Relaxed structures from a DFT study of interstitial O near the interface of amorphous Al2O3 on β-Ga2O3(-201)

They can include metastable forms and reference structures, such as a clean host or a free molecule. Learned potentials proposed many of the starting structures, and made any amorphous part.

A periodic cell (Al48Ga60O163, charge +2), relaxed in r2SCAN:
271
Lattice="10.5862 0 0 0.3246 10.5813 0 0 0 25.3893" pbc="T T T"
Al 0.451 9.924 0.043
Ga 5.955 8.665 0.149
Ga 3.667 6.651 0.251
Ga 7.804 0.137 0.424
Ga 9.866 2.242 0.354
Ga 1.686 4.22 0.498
O 3.378 4.848 0.82
O 5.436 6.933 0.793
O 7.614 9.05 1.009
O 0.98 2.635 1.071
O 0.397 5.499 1.085
O 4.768 9.954 1.095
O 9.577 0.455 1.156
O 6.648 1.438 1.248
O 3.881 1.905 1.246
O 6.192 4.018 1.169
O 8.383 6.122 1.167
O 2.593 7.701 1.281
O 10.482 8.487 1.298
O 1.841 10.424 1.311
O 8.784 3.385 1.376
Ga 6.45 5.877 2.035
Ga 4.341 3.757 2.097
Ga 2.074 1.59 2.244
Ga 8.688 8.018 2.196
Ga 3.205 9.272 2.179
Ga 1.034 7.189 2.261
Ga 5.058 0.793 2.441
Ga 7.264 2.897 2.495
Ga 9.371 4.947 2.495
Ga 10.837 10.109 2.635
O 2.749 3.214 3.145
O 4.934 5.304 3.134
O 7.116 7.357 3.151
O 3.312 0.377 3.301
O 5.503 2.518 3.338
O 9.894 6.717 3.26
O 7.664 4.631 3.362
O 2.075 6.027 3.422
O 4.288 8.182 3.408
O 1.486 8.831 3.407
O 9.253 9.447 3.444
O 0.622 1.072 3.483
O 6.461 10.246 3.492
O 8.332 1.757 3.583
O 10.522 3.917 3.551
Ga 3.783 6.493 3.965
Ga 5.985 8.531 4.019
Ga 1.655 4.358 4.073
Ga 7.792 0.099 4.158
Ga 10.008 2.26 4.155
Ga 9.761 6.885 5.138
Ga 3.201 0.521 5.165
Ga 5.384 2.649 5.202
Ga 7.566 4.771 5.216
Ga 1.388 8.956 5.252
O 4.905 0.956 5.712
O 7.084 3.08 5.746
O 9.275 5.205 5.72
O 0.859 7.279 5.738
O 3.076 9.43 5.749
O 4.228 3.848 5.931
O 1.497 4.49 5.932
O 6.414 5.97 5.937
O 3.672 6.609 5.865
O 8.614 8.063 5.941
O 5.869 8.714 5.896
O 7.694 0.264 5.994
O 2.068 1.722 5.955
O 9.877 2.394 5.996
O 10.799 10.173 5.971
Ga 4.86 5.387 6.935
Ga 4.109 8.355 6.941
Ga 0.513 1.139 6.977
Ga 8.115 2.032 7.011
Ga 2.687 3.258 6.967
Ga 10.299 4.147 6.985
Ga 1.91 6.237 6.954
Ga 7.061 7.495 6.951
Ga 9.243 9.593 6.978
Ga 6.265 10.487 6.973
O 9.33 0.781 7.996
O 6.558 1.447 8.008
O 0.93 2.904 7.989
O 8.742 3.575 8.014
O 3.118 5.026 7.979
O 0.361 5.663 8.002
O 5.291 7.129 7.969
O 2.541 7.78 7.956
O 7.473 9.235 7.985
O 4.728 9.894 7.981
O 1.549 0.074 8.214
O 3.731 2.2 8.202
O 5.9 4.33 8.204
O 8.093 6.434 8.21
O 10.28 8.536 8.218
Ga 3.249 0.514 8.746
Ga 5.414 2.654 8.776
Ga 7.586 4.77 8.789
Ga 9.79 6.856 8.775
Ga 1.397 8.966 8.759
Ga 9.221 0.918 9.841
Ga 0.808 3.052 9.841
Ga 3.001 5.159 9.841
Ga 5.191 7.26 9.829
Ga 7.372 9.371 9.839
O 0.323 1.371 10.42
O 2.504 3.482 10.409
O 4.686 5.6 10.437
O 6.875 7.701 10.43
O 9.055 9.826 10.427
O 3.139 0.651 10.614
O 8.069 2.115 10.636
O 5.312 2.784 10.645
O 10.235 4.251 10.614
O 1.848 6.346 10.648
O 9.684 7.003 10.646
O 4.026 8.449 10.603
O 1.284 9.101 10.624
O 6.214 10.579 10.607
O 7.485 4.904 10.661
Ga 1.39 0.286 11.609
Ga 6.5 1.541 11.618
Ga 3.55 2.424 11.645
Ga 8.687 3.675 11.63
Ga 2.479 7.88 11.635
Ga 10.112 8.737 11.638
Ga 4.66 9.992 11.591
Ga 5.718 4.54 11.691
Ga 0.281 5.773 11.653
Ga 7.912 6.642 11.688
O 10.753 10.277 12.629
O 4.751 1.18 12.695
O 2.014 1.813 12.652
O 6.952 3.308 12.722
O 4.153 3.961 12.672
O 6.352 6.072 12.71
O 8.553 8.183 12.664
O 2.915 9.627 12.669
O 9.733 2.617 12.833
O 9.139 5.436 12.752
O 0.709 7.542 12.761
O 5.674 8.938 12.839
O 7.529 0.474 12.851
O 1.308 4.702 12.854
O 3.472 6.866 12.94
Ga 9.255 0.917 13.243
Ga 0.849 3.019 13.374
Ga 2.984 5.167 13.427
Ga 5.175 7.279 13.431
Ga 7.372 9.358 13.367
Al 2.846 9.746 14.43
Al 4.692 1.237 14.475
Al 6.914 3.407 14.507
Al 9.16 5.529 14.56
Al 0.59 7.65 14.557
O 6.318 1.767 14.983
O 4.491 10.2 15.011
O 9.17 0.979 15.112
O 8.575 3.908 15.056
O 0.205 5.994 15.114
O 2.185 8.255 15.144
O 1.352 0.266 15.163
O 0.771 2.942 15.224
O 5.693 4.546 15.197
O 2.899 5.082 15.248
O 7.244 9.543 15.224
O 3.564 2.33 15.345
O 8.041 6.716 15.304
O 5.348 7.393 15.29
O 10.027 8.772 15.379
Al 7.507 0.706 15.875
Al 6.455 6.098 15.885
Al 1.917 1.76 15.992
Al 4.08 3.934 16.052
Al 10.614 10.364 16.085
Al 9.683 2.788 16.193
Al 5.582 9.042 16.154
Al 1.369 5.167 16.421
Al 8.493 8.305 16.398
O 7.94 2.298 16.949
Al 2.345 8.299 16.936
O 0.085 1.375 17.125
O 10.491 4.185 17.205
O 8.651 10.181 17.154
O 5.697 0.067 17.299
O 6.747 8.068 17.333
O 3.948 9.037 17.261
O 2.645 4.156 17.395
O 6.952 5.277 17.365
O 1.522 6.782 17.358
O 1.062 9.465 17.45
O 2.615 1.056 17.56
O 5.101 3.558 17.636
O 9.322 7.212 17.702
Al 4.037 0.091 17.967
Al 6.968 3.462 17.995
Al 1.087 0.444 18.256
Al 7.155 0.313 18.435
Al 8.236 5.947 18.35
Al 3.799 4.131 18.689
Al 0.328 7.423 18.689
Al 10.211 4.096 18.937
O 8.45 4.242 18.957
O 6.467 1.936 19.083
Al 6.575 8.187 19.111
O 8.589 1.366 19.167
O 10.673 5.754 19.574
O 4.308 0.435 19.71
O 4.141 5.56 19.657
O 7.483 6.776 19.728
O 2.045 7.905 19.66
O 4.882 8.326 19.712
O 7.504 9.599 19.678
O 1.049 0.195 19.948
O 0.466 2.889 19.929
O 10.238 8.601 19.93
O 9.233 0.693 20.038
O 3.466 2.959 19.98
Al 3.56 7.164 20.125
Al 5.124 2.099 20.324
Al 4.391 9.686 20.831
Al 1.963 3.149 20.855
Al 1.179 9.052 20.91
Al 8.955 9.454 20.931
O 5.794 3.711 20.981
Al 0.132 1.332 21.106
Al 4.991 5.288 21.347
Al 0.297 5.833 21.327
Al 7.947 6.438 21.414
O 1.657 4.704 21.704
O 9.222 5.215 21.845
O 4.051 6.857 21.804
O 2.875 9.442 21.778
O 10.578 10.249 21.915
O 5.375 1.472 21.985
O 1.655 1.862 21.997
O 0.846 7.361 22.015
O 8.59 7.984 21.973
O 6.365 6.221 22.078
O 5.549 9.296 22.084
O 9.515 2.198 22.242
O 8.127 10.576 22.225
Al 6.144 0.065 22.749
Al 5.599 3.134 22.796
O 4.26 4.387 22.762
Al 8.887 3.724 22.925
Al 5.454 7.627 22.853
Al 9.226 0.629 23.242
Al 2.64 4.773 23.221
O 7.191 3.696 23.499
Al 3.086 9.41 23.588
Al 1.763 1.727 23.758
Al 0.961 7.369 23.764
Al 8.597 8.214 23.755
O 6.883 7.923 24.01
O 3.067 0.525 24.122
O 2.05 3.419 24.182
O 2.189 6.157 24.223
O 4.251 8.162 24.19
O 0.233 1.009 24.339
O 9.854 6.994 24.255
O 1.5 8.957 24.258
O 5.275 2.406 24.422
O 9.766 4.117 24.411
O 9.381 9.7 24.365
O 6.223 10.486 24.497
O 8.254 1.642 24.644
Al 4.509 0.953 25.176
Al 6.82 2.873 25.18
Al 9.58 5.612 25.326

A periodic cell (Al48Ga60O163, charge +1, net moment 1 μB), relaxed in r2SCAN:
271
Lattice="10.5862 0 0 0.3246 10.5813 0 0 0 25.3893" pbc="T T T"
Al 0.442 9.949 0.021
Ga 5.954 8.682 0.14
Ga 3.661 6.676 0.243
Ga 9.862 2.262 0.332
Ga 7.806 0.15 0.407
Ga 1.679 4.24 0.486
O 3.372 4.869 0.824
O 5.433 6.949 0.795
O 7.609 9.07 1.01
O 9.575 0.471 1.149
O 0.972 2.657 1.071
O 0.388 5.517 1.087
O 4.761 9.964 1.103
O 3.875 1.918 1.242
O 6.189 4.028 1.168
O 8.376 6.135 1.168
O 6.645 1.445 1.251
O 2.59 7.714 1.29
O 10.476 8.501 1.299
O 1.836 10.439 1.309
O 8.786 3.39 1.386
Ga 6.446 5.889 2.03
Ga 4.336 3.77 2.091
Ga 2.067 1.605 2.235
Ga 8.683 8.032 2.189
Ga 3.2 9.288 2.177
Ga 1.028 7.201 2.258
Ga 5.057 0.802 2.431
Ga 7.261 2.904 2.489
Ga 9.369 4.954 2.488
Ga 10.832 10.121 2.621
O 2.747 3.223 3.147
O 4.932 5.315 3.134
O 7.113 7.37 3.151
O 3.308 0.391 3.3
O 5.499 2.528 3.336
O 9.888 6.727 3.26
O 7.661 4.641 3.361
O 2.068 6.038 3.424
O 4.283 8.194 3.414
O 1.479 8.844 3.406
O 9.25 9.458 3.444
O 0.617 1.082 3.48
O 6.455 10.258 3.498
O 8.325 1.768 3.589
O 10.517 3.929 3.557
Ga 3.779 6.504 3.961
Ga 5.981 8.541 4.017
Ga 1.652 4.367 4.071
Ga 7.789 0.108 4.156
Ga 10.004 2.269 4.152
Ga 9.756 6.893 5.136
Ga 3.195 0.529 5.162
Ga 5.38 2.656 5.199
Ga 7.562 4.778 5.213
Ga 1.381 8.966 5.25
O 4.9 0.964 5.712
O 7.079 3.088 5.747
O 9.27 5.214 5.721
O 0.854 7.287 5.737
O 3.07 9.439 5.748
O 4.224 3.854 5.932
O 1.494 4.497 5.932
O 6.41 5.976 5.938
O 3.668 6.615 5.864
O 8.61 8.069 5.942
O 5.865 8.72 5.897
O 7.689 0.27 5.994
O 2.063 1.729 5.956
O 9.873 2.401 5.995
O 10.793 10.181 5.974
Ga 4.856 5.392 6.937
Ga 4.104 8.361 6.94
Ga 0.508 1.146 6.981
Ga 8.11 2.037 7.011
Ga 2.683 3.264 6.97
Ga 10.294 4.153 6.985
Ga 1.905 6.243 6.953
Ga 7.057 7.5 6.955
Ga 9.238 9.6 6.982
Ga 6.26 10.493 6.973
O 9.324 0.788 7.998
O 6.553 1.453 8.005
O 0.925 2.91 7.989
O 8.737 3.581 8.011
O 3.113 5.032 7.979
O 0.356 5.669 7.999
O 5.286 7.134 7.97
O 2.535 7.787 7.954
O 7.468 9.24 7.985
O 4.722 9.9 7.977
O 1.548 0.077 8.21
O 3.73 2.203 8.2
O 5.898 4.332 8.202
O 8.091 6.436 8.208
O 10.278 8.538 8.215
Ga 3.246 0.518 8.751
Ga 5.41 2.658 8.782
Ga 7.583 4.773 8.794
Ga 9.786 6.86 8.78
Ga 1.393 8.971 8.763
Ga 9.213 0.923 9.849
Ga 0.802 3.055 9.847
Ga 2.995 5.162 9.846
Ga 5.186 7.262 9.834
Ga 7.365 9.376 9.845
O 0.321 1.369 10.409
O 2.502 3.481 10.4
O 4.685 5.597 10.43
O 6.874 7.7 10.419
O 9.053 9.824 10.417
O 5.879 0.003 10.602
O 3.134 0.651 10.615
O 8.057 2.12 10.632
O 5.308 2.785 10.647
O 10.227 4.252 10.616
O 1.839 6.351 10.643
O 9.68 7.005 10.647
O 4.018 8.452 10.599
O 1.278 9.103 10.625
O 7.482 4.903 10.662
Ga 1.38 0.289 11.615
Ga 6.495 1.542 11.63
Ga 3.544 2.426 11.649
Ga 8.679 3.674 11.643
Ga 2.472 7.881 11.64
Ga 10.103 8.741 11.646
Ga 4.655 9.992 11.599
Ga 5.714 4.539 11.699
Ga 0.275 5.775 11.661
Ga 7.906 6.644 11.693
O 2.003 1.819 12.64
O 10.741 10.283 12.622
O 4.746 1.182 12.697
O 6.946 3.307 12.733
O 4.144 3.965 12.664
O 6.344 6.078 12.693
O 8.543 8.188 12.659
O 2.91 9.627 12.668
O 7.524 0.463 12.839
O 9.729 2.602 12.825
O 1.309 4.697 12.844
O 9.135 5.436 12.753
O 0.705 7.545 12.763
O 5.674 8.93 12.831
O 3.47 6.86 12.931
Ga 9.241 0.91 13.274
Ga 0.838 3.019 13.379
Ga 2.98 5.165 13.438
Ga 5.171 7.273 13.44
Ga 7.364 9.357 13.387
Al 2.845 9.747 14.434
Al 4.692 1.241 14.485
Al 6.913 3.407 14.532
Al 9.156 5.526 14.571
Al 0.591 7.649 14.568
O 6.318 1.762 14.992
O 8.583 3.901 15.05
O 4.492 10.198 15.002
O 1.348 0.269 15.144
O 9.149 0.953 15.129
O 0.208 5.991 15.106
O 2.188 8.254 15.145
O 0.764 2.946 15.217
O 5.694 4.562 15.191
O 7.238 9.525 15.235
O 3.558 2.338 15.334
O 2.901 5.084 15.253
O 8.037 6.716 15.3
O 5.335 7.385 15.284
O 10.027 8.766 15.384
Al 6.46 6.111 15.93
Al 7.483 0.707 15.95
Al 1.905 1.761 15.992
Al 4.094 3.936 16.064
Al 10.61 10.362 16.095
Al 9.671 2.787 16.213
Al 5.578 9.035 16.156
Al 1.374 5.167 16.428
Al 8.488 8.302 16.411
Al 2.345 8.303 16.944
O 7.971 2.277 16.964
O 0.115 1.384 17.103
O 10.495 4.198 17.196
O 8.637 10.148 17.181
O 5.718 0.048 17.285
O 6.703 7.992 17.313
O 3.952 9.04 17.257
O 2.646 4.16 17.4
O 6.989 5.224 17.361
O 1.511 6.789 17.353
O 1.069 9.478 17.442
O 2.631 1.057 17.541
O 5.105 3.561 17.623
O 9.308 7.198 17.704
Al 4.056 0.101 17.959
Al 6.993 3.382 18.043
Al 1.099 0.458 18.258
Al 8.256 5.898 18.355
Al 7.158 0.267 18.533
Al 3.814 4.109 18.685
Al 0.309 7.427 18.692
Al 10.253 4.102 18.935
O 8.491 4.209 18.974
O 6.512 1.893 19.104
Al 6.496 8.082 19.094
O 10.66 5.774 19.575
O 4.319 0.405 19.7
O 8.654 0.465 19.662
O 9.37 1.552 19.726
O 4.115 5.54 19.678
O 7.447 6.7 19.718
O 2.017 7.9 19.656
O 4.822 8.266 19.723
O 7.362 9.468 19.703
O 1.093 0.208 19.936
O 0.618 2.995 19.908
O 10.22 8.614 19.908
O 3.532 2.942 19.988
Al 3.502 7.13 20.162
Al 5.19 2.081 20.297
Al 4.367 9.663 20.807
Al 2.05 3.176 20.882
Al 1.155 9.114 20.853
Al 8.914 9.477 20.889
Al 0.144 1.38 21.041
O 5.832 3.717 20.99
Al 4.998 5.276 21.345
Al 0.3 5.839 21.325
Al 7.94 6.437 21.404
O 1.684 4.738 21.716
O 4.024 6.827 21.838
O 2.852 9.434 21.771
O 10.52 10.319 21.825
O 9.223 5.228 21.856
O 8.585 7.987 21.948
O 5.376 1.474 21.983
O 1.663 1.881 21.994
O 0.831 7.37 22.013
O 6.356 6.234 22.081
O 5.496 9.296 22.098
O 8.094 10.556 22.246
O 9.527 2.232 22.252
Al 6.117 0.056 22.743
Al 5.609 3.128 22.781
O 4.26 4.368 22.756
Al 8.885 3.743 22.924
Al 5.439 7.626 22.853
Al 9.212 0.647 23.193
Al 2.654 4.803 23.225
O 7.189 3.712 23.509
Al 3.081 9.418 23.569
Al 1.758 1.744 23.744
Al 8.592 8.245 23.716
Al 0.951 7.385 23.752
O 6.88 7.941 24.003
O 3.057 0.533 24.119
O 2.052 3.439 24.181
O 2.178 6.173 24.239
O 4.238 8.165 24.202
O 0.231 1.024 24.331
O 9.843 7.02 24.255
O 1.496 8.972 24.253
O 5.272 2.413 24.419
O 9.758 4.133 24.424
O 9.391 9.718 24.35
O 6.202 10.491 24.5
O 8.245 1.657 24.643
Al 4.497 0.965 25.166
Al 6.814 2.885 25.17
Al 9.573 5.639 25.32

A periodic cell (Al48Ga60O163), relaxed in r2SCAN:
271
Lattice="10.5862 0 0 0.3246 10.5813 0 0 0 25.3893" pbc="T T T"
Al 0.472 9.949 0.029
Ga 5.977 8.691 0.137
Ga 3.689 6.664 0.222
Ga 9.888 2.268 0.344
Ga 7.837 0.152 0.421
Ga 1.699 4.245 0.44
O 3.386 4.862 0.83
O 5.457 6.946 0.792
O 7.613 9.086 1.047
O 0.994 2.681 1.087
O 0.406 5.522 1.077
O 4.772 9.96 1.111
O 9.602 0.477 1.179
O 3.888 1.918 1.244
O 6.212 4.025 1.167
O 8.394 6.137 1.167
O 6.66 1.439 1.271
O 2.617 7.697 1.288
O 10.495 8.498 1.313
O 1.857 10.435 1.316
O 8.817 3.39 1.412
Ga 6.463 5.884 2.026
Ga 4.346 3.764 2.09
Ga 2.084 1.606 2.23
Ga 1.045 7.189 2.245
Ga 8.698 8.027 2.187
Ga 3.219 9.28 2.169
Ga 5.075 0.794 2.424
Ga 7.276 2.899 2.486
Ga 9.386 4.949 2.481
Ga 10.848 10.114 2.628
O 4.946 5.31 3.136
O 2.771 3.21 3.17
O 7.129 7.36 3.16
O 3.321 0.386 3.299
O 5.509 2.527 3.337
O 9.899 6.717 3.261
O 7.671 4.639 3.362
O 2.077 6.032 3.429
O 4.293 8.189 3.419
O 1.495 8.834 3.408
O 0.636 1.078 3.489
O 9.268 9.447 3.459
O 6.46 10.255 3.514
O 8.332 1.764 3.601
O 10.526 3.93 3.571
Ga 3.788 6.497 3.957
Ga 5.993 8.534 4.016
Ga 10.015 2.264 4.148
Ga 1.664 4.359 4.07
Ga 7.8 0.099 4.155
Ga 9.751 6.885 5.131
Ga 3.189 0.523 5.154
Ga 5.374 2.649 5.194
Ga 7.557 4.771 5.209
Ga 1.379 8.956 5.247
O 4.891 0.96 5.716
O 7.072 3.083 5.75
O 9.263 5.209 5.728
O 0.847 7.28 5.74
O 3.065 9.433 5.751
O 4.219 3.844 5.937
O 1.49 4.489 5.933
O 6.405 5.965 5.942
O 3.664 6.607 5.864
O 8.602 8.057 5.945
O 5.861 8.709 5.898
O 7.684 0.257 5.994
O 2.055 1.717 5.959
O 9.867 2.39 5.995
O 10.788 10.166 5.978
Ga 4.849 5.384 6.94
Ga 4.096 8.35 6.938
Ga 0.498 1.135 6.982
Ga 8.103 2.025 7.007
Ga 2.673 3.253 6.969
Ga 10.285 4.143 6.984
Ga 1.895 6.233 6.951
Ga 7.049 7.489 6.959
Ga 9.228 9.587 6.985
Ga 6.252 10.478 6.967
O 9.311 0.773 7.997
O 6.544 1.44 7.997
O 0.911 2.9 7.988
O 8.727 3.57 8.01
O 3.101 5.022 7.978
O 0.347 5.658 8.005
O 5.274 7.123 7.973
O 2.524 7.776 7.954
O 7.455 9.226 7.99
O 4.713 9.888 7.975
O 1.536 0.061 8.209
O 3.715 2.188 8.196
O 5.889 4.321 8.204
O 8.081 6.422 8.212
O 10.264 8.52 8.216
Ga 3.235 0.502 8.75
Ga 5.399 2.642 8.77
Ga 7.573 4.759 8.799
Ga 9.773 6.845 8.793
Ga 1.377 8.958 8.764
Ga 0.767 3.045 9.845
Ga 2.962 5.151 9.842
Ga 5.161 7.253 9.839
Ga 9.179 0.906 9.851
Ga 7.335 9.354 9.853
O 0.291 1.354 10.395
O 2.47 3.469 10.392
O 4.654 5.585 10.421
O 6.851 7.676 10.427
O 9.026 9.804 10.412
O 3.105 0.635 10.609
O 8.012 2.108 10.604
O 5.276 2.762 10.627
O 10.187 4.242 10.608
O 3.987 8.443 10.593
O 1.24 9.087 10.622
O 6.165 10.562 10.597
O 7.459 4.895 10.667
O 1.809 6.333 10.656
O 9.649 6.99 10.66
Ga 1.336 0.276 11.61
Ga 6.457 1.523 11.623
Ga 3.515 2.395 11.631
Ga 8.644 3.649 11.638
Ga 2.441 7.874 11.642
Ga 4.625 9.976 11.615
Ga 5.687 4.524 11.676
Ga 0.23 5.761 11.676
Ga 7.875 6.627 11.73
Ga 10.067 8.728 11.659
O 1.97 1.802 12.628
O 4.124 3.936 12.632
O 2.859 9.61 12.646
O 10.695 10.275 12.623
O 4.702 1.167 12.697
O 6.896 3.283 12.698
O 6.303 6.053 12.704
O 8.507 8.178 12.668
O 7.487 0.439 12.817
O 9.685 2.557 12.787
O 1.266 4.663 12.826
O 9.12 5.413 12.788
O 0.67 7.533 12.779
O 5.653 8.898 12.829
O 3.45 6.849 12.92
Ga 9.188 0.884 13.312
Ga 0.787 2.986 13.368
Ga 2.95 5.138 13.359
Ga 7.332 9.35 13.413
Ga 5.142 7.256 13.478
Al 2.775 9.746 14.411
Al 4.616 1.232 14.505
Al 6.842 3.374 14.49
Al 9.174 5.451 14.633
Al 0.552 7.648 14.59
O 4.425 10.167 14.93
O 6.251 1.759 14.975
O 8.494 3.821 14.997
O 1.28 0.238 15.148
O 2.16 8.251 15.15
O 9.037 0.945 15.155
O 0.617 2.848 15.174
O 5.684 4.546 15.217
O 2.932 5.04 15.155
O 0.238 5.976 15.154
O 8.043 6.658 15.329
O 5.336 7.37 15.323
O 7.229 9.488 15.254
O 3.496 2.345 15.381
O 9.977 8.745 15.402
Al 6.461 6.081 15.949
Al 1.791 1.732 15.996
Al 7.226 0.648 16.121
Al 9.505 2.573 16.08
Al 4.146 3.932 16.095
Al 5.542 9.062 16.174
Al 10.466 10.338 16.187
Al 1.664 5.396 16.406
Al 8.461 8.276 16.444
Al 2.334 8.428 16.955
O 5.622 0.142 17.059
O 0.046 1.371 17.106
O 7.912 2.185 17.053
O 9.908 4.076 17.112
O 8.707 10.173 17.222
O 6.736 8.074 17.342
O 3.94 9.112 17.266
O 0.782 4.144 17.403
O 3.04 4.583 17.411
O 6.966 5.232 17.407
O 1.541 6.913 17.356
O 1.014 9.508 17.471
O 2.557 1.099 17.554
O 5.199 3.411 17.706
O 9.312 7.181 17.725
Al 4.066 0.21 17.916
Al 7.015 3.356 18.136
Al 1.026 0.482 18.307
Al 8.219 5.921 18.413
Al 0.332 7.43 18.707
Al 7.823 0.521 18.818
Al 4.013 4.185 18.764
Al 10.205 4.081 18.935
O 8.431 4.241 19.105
Al 6.63 8.274 19.122
O 6.682 1.877 19.236
O 10.663 5.752 19.558
O 4.362 0.475 19.668
O 4.319 5.615 19.72
O 7.481 6.814 19.745
O 2.116 7.884 19.678
O 4.93 8.372 19.726
O 7.569 9.624 19.709
O 9.192 0.673 19.869
O 0.462 2.851 19.87
O 10.316 8.589 19.937
O 1.197 0.171 19.966
O 3.51 2.989 19.972
Al 3.643 7.192 20.156
Al 5.24 2.063 20.29
Al 1.963 3.082 20.797
Al 4.422 9.744 20.807
Al 10.552 1.276 20.917
Al 1.252 9.103 20.864
Al 9.073 9.606 20.875
O 5.827 3.717 20.992
Al 0.335 5.83 21.304
Al 5.075 5.315 21.388
Al 8.006 6.504 21.412
O 1.685 4.673 21.654
O 4.109 6.877 21.849
O 2.93 9.441 21.787
O 9.259 5.249 21.862
O 8.66 8.044 21.941
O 10.617 10.248 21.932
O 5.389 1.472 21.992
O 1.606 1.842 21.951
O 0.907 7.327 22.019
O 6.439 6.251 22.119
O 5.558 9.328 22.093
O 9.513 2.214 22.243
O 8.156 10.568 22.314
Al 6.175 0.075 22.757
Al 5.614 3.131 22.777
O 4.308 4.416 22.79
Al 5.5 7.66 22.849
Al 8.902 3.739 22.902
Al 9.272 0.653 23.22
Al 2.66 4.77 23.166
O 7.204 3.703 23.5
Al 3.114 9.419 23.574
Al 1.752 1.73 23.676
Al 0.987 7.373 23.748
Al 8.64 8.292 23.691
O 6.931 7.979 24.012
O 3.065 0.541 24.114
O 2.066 3.419 24.15
O 2.205 6.136 24.224
O 4.284 8.178 24.214
O 9.874 7.043 24.257
O 1.535 8.956 24.273
O 0.252 1.035 24.36
O 5.283 2.424 24.424
O 9.764 4.141 24.421
O 9.422 9.734 24.408
O 6.216 10.508 24.514
O 8.269 1.675 24.683
Al 4.501 0.977 25.155
Al 6.834 2.888 25.157
Al 9.589 5.655 25.305
